Compound	Symmetry	System	Functional	Result
Ti2PtSe2Te4	P3m1	-	rev-vdW-DF2	average volume per atom 25.2 Å³/atom
YScSi2O7	C2	+1.2% biaxial strain in the (001) plane	r2SCAN	conduction-band effective mass 1.98 m0